Calculated properties

## Na2CdGeSe4 in I-4, tetragonal
vdW-DF3-opt1 results
energy of formation: -0.70 eV per atom

## CrFePt2Pd2Cu2 in C222, orthorhombic
DFT (LDA) results
remark: not the ground state; doubtful: it includes the strain energy of another functional's geometry
energy of formation: -0.05 eV per atom